Calculations on a complex of one oxygen vacancy and 2 hydrogen atoms near the interface of SiO2 on the polar surfaces of GaN (depth 2.5 Å in a-SiO2 from interface 1 with the Ga face (0001) of GaN) with TASK (remark: one site in one model; the defect moves or rebonds away from this site; the same calculation in HSE06 missed its lab check) yield an energy of the +2/0 transition level relative to the valence-band edge of GaN of 1.37 eV.
With TASK, we obtain for Al2O3/GaN(0001) with N_O near the interface (z = 1.1 Å into the a-Al2O3 from interface 1, GaN Ga face (0001) against amorphous Al2O3, coordinated by 2 Al and 1 Ga) (remark: one site in one model; one charge is only metastable; the glass itself may hold the carrier; includes a wider rearrangement of the stack; its depth differs with its charge; the same calculation in HSE06 missed its lab check) an energy of the +2/0 transition level relative to the valence-band edge of GaN of -0.81 eV.